Calculated properties

LDA (VWN) gives rhombohedral TiTaC$_{2}$ (space group R$\bar{3}$m) a near-Fermi-level density of states (DOS, window half-width ≈ 0.2 eV) of 0.308 states/eV per atom and a mean carrier speed at the Fermi energy of 6.524 10⁵ m/s.
WC predicts that hexagonal CdSe (space group P$\bar{6}$m2) (remark: doubtful: it includes the strain energy of another functional's geometry) has an energy relative to wurtzite of 270.0 meV per atom.
PBE+D3(BJ) predicts that rhombohedral LiAsO$_{2}$ (space group R$\bar{3}$m) has a bulk modulus B$_{0}$ of 102 GPa.
MACE-MPA-0 (machine-learned potential) predicts that monoclinic InGa$_{3}$O$_{6}$ (space group Cm) ((010) plane strained biaxially by +3%) has a strain energy of 16.89 meV per atom and a direction-averaged in-plane stress σ$_{ip}$ (positive for tension) of 7.349 GPa.
PBE0@PBE gives trigonal Pd$_{3}$P$_{2}$S$_{8}$ (space group P$\bar{3}$m1) ((0001) plane strained biaxially by -1.5%) a computed energy gap of 3.22 eV. Experimentally, unstrained Pd3P2S8 (P-3m1) has an optical gap of 2.2 eV (approximate value).
DFT-PBEsol predicts that monoclinic TaSbO$_{5}$ (space group P2/m) has a mean atomic volume of 12.3 A^3/atom.
DFT-PBEsol predicts that a nanosheet of Mo$_{2}$SSe$_{3}$ (uniaxial strain ε$_{xx}$ = +3%, x ∥ shortest lattice vector) (remark: doubtful) has a conduction band minimum below the vacuum level of 3.90 eV.
DFT-r2SCAN gives monoclinic Sr$_{4}$CuCoN$_{4}$ (space group C2/m) ((001) plane strained biaxially by +0.5%) a distance from cobalt to the furthest atom in its first coordination sphere of 1.670 Å and an ε$_{⊥}$ (normal to the (001) plane) of -0.412 %.
DFT-PBEsol gives rhombohedral Mg$_{2}$GeSiO$_{6}$ (space group R3) ((0001) biaxial strain, ε$_{∥}$ = +1%, ε$_{⊥}$ = 0) a mean nearest-neighbour distance of 1.871 Å, a shortest Si–neighbor distance in the first coordination shell of 1.795 Å and a distance from silicon to the furthest atom in its first coordination sphere of 1.859 Å.
DFT-PBEsol gives tetragonal NiAg$_{2}$Cu$_{4}$ (space group I4mm) ((001) plane strained biaxially by -4.5%) a computed energy gap of 0.00 eV.
PW91 predicts that 3C-SiC (space group F$\bar{4}$3m) (under 5 GPa) has a mean clamped-ion dielectric constant of 6.903, a n$_{∞}$ (orientational average) of 2.627 and a birefringence Δn (n$_{e}$ − n$_{o}$) of 0.000. As measured, SiC (3C, F-43m) at ambient pressure has an electronic permittivity of 6.52. As measured, SiC (phase not stated) at ambient pressure has a size of the birefringence of 0.043 (single crystal, at 589 nm). As measured, SiC (β, F-43m) at ambient pressure has a refractive index of 2.6525 (at 589 nm).
vdW-DF-cx gives orthorhombic HfTaTi$_{2}$O$_{8}$ (space group Pmmm) (remark: doubtful: it includes the strain energy of another functional's geometry) a ΔE$_{f}$ of -3.27 eV/atom.
DFT-PBEsol predicts that tetragonal rutile SnO$_{2}$ (-0.75% strain applied along the [100] axis) (remark: doubtful) has a lowest zone-centre optic mode frequency (negative when imaginary) of 102.9 cm^-1.
PET-OMAD-S (machine-learned potential) predicts that cubic WSi$_{2}$ (space group Fm$\bar{3}$m) has an energy per atom referenced to the MoSi$_{2}$-type structure of 821.0 meV per atom.
DFT-r2SCAN predicts that monoclinic HfZrTiSiO$_{8}$ (space group P2) ((100) plane strained biaxially by +2%) (remark: doubtful) has an electron effective mass m* of 1.25 m_0.
HSE06@PBE gives K3InCl6 (space group Fm-3m) a computed energy gap of 5.11 eV.
DFT-PBEsol gives tetragonal In$_{4}$GaAs$_{2}$P$_{3}$ (space group I$\bar{4}$m2) a computed E$_{g}$^dir of 0.315 eV.
rev-vdW-DF2 predicts that tetragonal ZnSnO$_{2}$ (space group P4mm) has a computed energy gap of 1.51 eV.
GFN1-xTB (tight binding) predicts that rhombohedral B$_{6}$N$_{5}$P (space group R3) ((0001) plane strained biaxially by -3.6%) has a computed E$_{g}$^dir of 6.057 eV.
DFT-HSE06 gives YInGa2O6 (space group P-3m1) a computed energy gap of 3.57 eV.
DFT-PBE predicts that monoclinic Ge$_{5}$Si$_{11}$ (space group Pm) has a mean atomic volume of 21.4 A^3/atom.
DFT-r2SCAN predicts that rhombohedral AgAsO$_{3}$ (space group R3m) has an electron effective mass m* of 0.33 m_0.
PBE+D3(BJ) gives orthorhombic LaCuZn (space group Imm2) a bulk modulus B$_{0}$ of 66 GPa.
DFT-PBEsol predicts that trigonal WSiC$_{2}$ (space group P3m1) (+4.5% shear deformation between [1$\bar{1}$00] and [0001]) has a near-Fermi-level density of states (DOS, window half-width ≈ 0.2 eV) of 0.322 states/eV per atom, a strain energy of 3.839 meV per atom and a shear stress τ of 2.445 GPa.